Compound & Case & Functional & Remark & E_ads (negative for stable adsorption) [eV] \\
\hline
MgCp2 adsorbed on α-cristobalite SiO2(101) with 4.9 single silanols per nm² & molecular adsorption, coverage 0.61 nm⁻² & RPBE-D3//r2SCAN+rVV10 & the same calculation in r2SCAN+rVV10 missed its lab check; partly dissociated, with a bond stretched by over 18% & -0.77 \\
HfF4(ads) on a-Al2O3, OH site density 7.2 /nm² & molecular adsorption, coverage 0.90 nm⁻² & r2SCAN+rVV10 & not checked against measurements; one small patch, and a learned potential made the glass; the surface is metastable, as it has a lower form; a bond of the surface opens & -2.96 \\
CH3 adsorbate on a bare silicon (100) substrate, p(2×2) buckled-dimer surface & molecular adsorption, coverage 0.85 nm⁻² & rev-vdW-DF2//r2SCAN+rVV10 & the same calculation in r2SCAN+rVV10 missed its lab check & -3.01 \\
SiH2(NHtBu)2 adsorbed on bare monoclinic HfO2(-111) & coverage 0.76 per nm², intact & ωB97M-V//r2SCAN+rVV10 & not checked against measurements; at best metastable, as a reacted form is lower in r2SCAN+rVV10 & -2.60 \\